Computed values

According to r2SCAN+rVV10, a Li-for-Cu substitution (Li$_{\mathrm{Cu}}$) in C$_2$CuGaHf$_4$ [P-6m2, #187] (1 in 4) has a substitution energy of 0.8 eV.

According to GGA-PBEsol, a Mn-for-Mg substitution (Mn$_{\mathrm{Mg}}$) in Fe$_4$MgTi [F-43m, #216] (1 in 4) (remark: doubtful) has a substitution energy of 0.1 eV.

At the GGA-PBEsol level, a Si-for-Al substitution (Si$_{\mathrm{Al}}$) (7-fold site) in Ag$_2$Al$_7$Mg$_3$ [R-3m, #166] (1 in 28) shows a substitution energy of 0.2 eV.

According to PET-OMat-S (machine-learned potential), a Sc-for-Y substitution (Sc$_{\mathrm{Y}}$) (next to 1 Ni and 6 Pt) in NiPt$_2$Y$_3$ [P2$_1$/m, #11] (1 in 12) has a substitution energy of 0.2 eV.

At the r²SCAN level, a Nb-for-Ti substitution (Nb$_{\mathrm{Ti}}$) in GeHf$_2$O$_8$Ti [Pmmm, #47] (1 in 4) shows a substitution energy of 1.7 eV.

At the r2SCAN+rVV10 level, Cr substituting for Nb in Nb3Al2C [P4132] (1 in 24) (remark: doubtful: it includes the strain energy of another functional's geometry) shows a substitution energy of 1.3 eV.

At the LAK level, a Sb-for-Ge substitution (Sb$_{\mathrm{Ge}}$) in Ge$_2$HfO$_8$Si [C2/m, #12] (1 in 4) (remark: doubtful: it includes the strain energy of another functional's geometry) shows a substitution energy of 2.9 eV.

According to GGA-PBEsol, a Pd-for-Pt substitution (Pd$_{\mathrm{Pt}}$) (next to 5 Al and 7 Pt) in Al$_3$Pt$_5$ [Pbam, #55] (1 in 20) has a substitution energy of 0.0 eV.

At the r²SCAN level, a Sb-for-Pb substitution (Sb$_{\mathrm{Pb}}$) (next to 2 S and 4 Se) in ordered PbS$_{0.2}$Se$_{0.8}$ [I4/m, #87] (1 in 15) shows a substitution energy of 1.7 eV.

At the r²SCAN level, a Mg-for-Zn substitution (Mg$_{\mathrm{Zn}}$) in CdHg$_2$Te$_4$Zn [P-42m, #111] (1 in 4) shows a substitution energy of -1.0 eV.

At the HSE level, a N-for-O substitution (N$_{\mathrm{O}}$) in Ca$_6$Mg$_2$O [Fm-3m, #225] (1 in 4) shows a substitution energy of 3.1 eV.

At the r²SCAN level, a Hg-for-In substitution (Hg$_{\mathrm{In}}$) (next to 11 Ag and 1 In) in Ag$_{13}$In$_3$ [Amm2, #38] (1 in 6) shows a substitution energy of 0.3 eV.

At the optB88-vdW level, a Nb-for-Zr substitution (Nb$_{\mathrm{Zr}}$) in cubic barium zirconate (1 in 8) (remark: doubtful: it includes the strain energy of another functional's geometry) shows a substitution energy of 2.7 eV.

At the PET-OMat-S (machine-learned potential) level, Mo substituting for V in Ca2VIr3 [P63/mmc] (1 in 6) shows a substitution energy of 0.5 eV.

According to HSE, Al substituting for Fe in ScMnFe4 [F-43m] (1 in 16) has a substitution energy of -0.9 eV.

At the r²SCAN level, C substituting for N (site 2 of 5) in AlN [R3m] (1 in 35) shows a substitution energy of 5.0 eV.

According to HSE, an Ag-for-Pb substitution (Ag$_{\mathrm{Pb}}$) (site 4 of 4) in Pb$_4$S$_3$Se$_2$Sn [Imm2, #44] (1 in 12) has a substitution energy of 1.3 eV.

According to GGA-PBEsol, Te substituting for Br (6-fold site) in RbLiBr2 [P4/nmm] (1 in 16) (remark: doubtful: the cell's symmetry or starting geometry may have kept it from a lower structure) has a substitution energy of 3.4 eV.

According to PET-OMat-S (machine-learned potential), a La-for-Sr substitution (La$_{\mathrm{Sr}}$) in Na$_2$O$_2$Sr [P-3m1, #164] (1 in 6) has a substitution energy of -0.6 eV.

According to HSE, In substituting for Y in double perovskite Ba2YSbO6 [Fm-3m] (1 in 4) has a substitution energy of 5.7 eV.

According to HSE, a Ga-for-Au substitution (Ga$_{\mathrm{Au}}$) (site 2 of 4) in AgAu$_4$Cu$_2$Sn$_5$ [P3m1, #156] (1 in 12) has a substitution energy of 0.5 eV.

At the HSE level, a Sn-for-Sc substitution (Sn$_{\mathrm{Sc}}$) (site 2 of 4) in O$_9$Sc$_4$Sr$_3$ [R3, #146] (1 in 8) (remark: doubtful: it includes the strain energy of another functional's geometry) shows a substitution energy of 7.0 eV.

According to HSE, a Lu-for-Mo substitution (Lu$_{\mathrm{Mo}}$) (site 1 of 2) in MoN (molybdenum mononitride) [P6$_3$/mmc, #194] (1 in 16) has a substitution energy of -2.0 eV.

At the GGA-PBEsol level, a vanadium-for-Nb substitution in m-lanthanum niobate (1 in 4) shows a substitution energy of 1.0 eV.

At the r²SCAN level, S substituting for As in In4P2AsSb [I-42m] (1 in 4) shows a substitution energy of 0.1 eV.

According to r²SCAN, an Y-for-La substitution (Y$_{\mathrm{La}}$) (15-fold site) in La$_2$SnZn$_5$ [P2$_1$/m, #11] (1 in 8) has a substitution energy of 0.0 eV.

According to HSE, a Zn-for-Sn substitution (Zn$_{\mathrm{Sn}}$) (site 3 of 3) in Ag$_3$AlCa$_2$Sn$_4$ [C222, #21] (1 in 12) (remark: doubtful) has a substitution energy of 0.5 eV.

At the r²SCAN level, a Sb-for-N substitution (Sb$_{\mathrm{N}}$) (next to 1 P) in wurtzite-derived N$_3$PZn$_2$ (1 in 18) shows a substitution energy of 6.0 eV.

According to GGA-PBEsol, a Zr-for-Ti substitution (Zr$_{\mathrm{Ti}}$) (site 2 of 2) in beta-bismuth tetratitanate (1 in 8) has a substitution energy of -0.6 eV.

According to r2SCAN+rVV10, a Cl-for-Te substitution (Cl$_{\mathrm{Te}}$) (site 5 of 6) in HfMo$_3$Se$_2$Te$_6$ [P3m1, #156] (1 in 24) has a substitution energy of -0.2 eV.

According to rVV10, P substituting for Te (next to 5 Pb and 1 Sn) in Pb6SnTe7 [R-3] (1 in 14) (remark: doubtful: it includes the strain energy of another functional's geometry) has a substitution energy of 1.3 eV.

According to GGA-PBEsol, a Ge-for-O substitution (Ge$_{\mathrm{O}}$) in rock salt calcium oxide (1 in 27) has a substitution energy of 10.3 eV.